DFT results

| Formula | Space group | Case | Method | Mean lattice thermal conductivity in HSE06 at 300 K [W/(m K)] | Lattice thermal conductivity in its worst direction at 300 K by the Boltzmann equation in HSE06 [W/(m K)] | Ratio of the best direction's lattice thermal conductivity to the worst's at 300 K by the Boltzmann equation in HSE06 | Mean width of the phonons, as a share of their frequency, at 300 K by the Boltzmann equation in HSE06 [%] | Share of the lattice thermal conductivity that is tunnelling between modes at 300 K by the Boltzmann equation in HSE06 [%] |
|---|---|---|---|---|---|---|---|---|
| hexagonal yttrium oxysulphide | P-3m1, trigonal | temperature: 300 | Boltzmann equation in the hybrid HSE06 | 15.0 | 11.61 | 1.44 | 1.13 | 0.87 |
| monoclinic CsRb2GaOS2 | P2_1/c, monoclinic | temperature: 300 | Boltzmann equation in the hybrid HSE06 | 0.37 | 0.33 | 1.21 | 7.49 | 49.74 |
| rhombohedral NaScS2 | R-3m, rhombohedral | temperature: 300 | Boltzmann equation in the hybrid HSE06 | 6 | 2.85 | 2.66 | 1.52 | 2.51 |
| rhombohedral PoTe3O12 | R-3, rhombohedral | temperature: 300 | Boltzmann equation in the hybrid HSE06 | 35.8 | 31.62 | 1.39 | 0.80 | 2.00 |
| rhombohedral LaZnAlP2O | R3m, rhombohedral | temperature: 300 | Boltzmann equation in the hybrid HSE06 | 10.2 | 7.56 | 1.52 | 1.34 | 0.84 |
| chalcopyrite CuBS2 | - | temperature: 300 | Boltzmann equation in the hybrid HSE06 | 10.8 | 10.19 | 1.17 | 1.78 | 2.18 |
| orthorhombic ZrSn2O6 | Pmn2_1, orthorhombic | temperature: 300 | Boltzmann equation in the hybrid HSE06 | 25.8 | 20.10 | 1.74 | 1.10 | 4.00 |
| rhombohedral ZnBeTe2 | R3m, rhombohedral | temperature: 300 | Boltzmann equation in the hybrid HSE06 | 21.6 | 19.57 | 1.16 | 0.67 | 0.23 |
| orthorhombic Pt2GeO6 | Pnnm, orthorhombic | temperature: 300 | Boltzmann equation in the hybrid HSE06 | 35.5 | 29.82 | 1.57 | 0.59 | 1.07 |
| full-Heusler Fe2TiGe | Fm-3m | temperature: 300 | Boltzmann equation in the hybrid HSE06 | 49.3 | 49.31 | 1.00 | 0.13 | 0.27 |
| trigonal CsTiMoO4(AsO4) | P3, trigonal | temperature: 300 | Boltzmann equation in the hybrid HSE06 | 0.90 | 0.40 | 2.85 | 7.28 | 39.17 |
| monoclinic barium orthotitanate | - | temperature: 300 | Boltzmann equation in the hybrid HSE06 | 1.07 | 0.93 | 1.39 | 5.84 | 35.57 |